Computed values

formula; symmetry; case; method; remark; result
In3La5O; Fmmm, no. 69; substitutional Pb on the In site (9-fold site), 1 of 12 replaced; SOGGA; -; density of states within about 0.4 eV of the Fermi level 1.070 states/eV per atom
AgHf2S4; Fd-3m, no. 227; substitutional Au on the Ag site, 25% Au doping; optB88-vdW; -; density of states within about 0.4 eV of the Fermi level 0.375 states/eV per atom
Ag2AsSe4Sn; P1, no. 1; neutral Se vacancy (next to 3 Ag, 2 As and 1 Sn), calculated in a cell of 32 atoms; PBEsol; -; density of states within about 0.4 eV of the Fermi level 0.282 states/eV per atom
In4Rh2Sc3; P-6, no. 174; -; r2SCAN+SOC; -; density of states within about 0.4 eV of the Fermi level 0.508 states/eV per atom
AuCu6Sn5; Pm; In substituting for Sn (site 4 of 5), 1 in 10; r²SCAN; -; density of states within about 0.4 eV of the Fermi level 0.349 states/eV per atom
ZnZr5; P4/mmm, no. 123; -; mBEEF; -; density of states within about 0.4 eV of the Fermi level 1.165 states/eV per atom
BaCaMn2O5; P4/mmm, no. 123; substitutional Bi on the Ca site, 1 of 4 replaced; PBEsol; not the ground state; "density of states within about 0.4 eV of the Fermi level 0.290 states/eV per atom; spin polarisation near the Fermi level 22.84 %; net spin moment of the cell 32.08 μB; largest spin moment on one atom 3.278 μB"
AlSn2Y; P4/mmm, no. 123; neutral antisite Y on the Sn sublattice, calculated in a cell of 32 atoms; AM05; -; density of states within about 0.4 eV of the Fermi level 0.504 states/eV per atom
AlFeRu2; P4/mmm, no. 123; substitutional Hg on the Al site, 1 of 8 replaced; WC; -; "density of states within about 0.4 eV of the Fermi level 0.778 states/eV per atom; spin polarisation near the Fermi level -1.09 %; net spin moment of the cell 22.89 μB; largest spin moment on one atom 2.535 μB"
Ag5CaLa4; P4/mmm, no. 123; neutral antisite Ca on the La sublattice (site 1 of 2), calculated in a cell of 40 atoms; PBEsol; -; density of states within about 0.4 eV of the Fermi level 0.938 states/eV per atom
Sc4Pt2PdCu; R-3m; Ag substituting for Pt, 1 in 8; mBEEF; -; density of states within about 0.4 eV of the Fermi level 0.591 states/eV per atom
HfPt3Se5Te3; P3m1; As substituting for Se (site 4 of 5), 1 in 15; HSE06+D3(BJ); -; density of states within about 0.4 eV of the Fermi level 0.182 states/eV per atom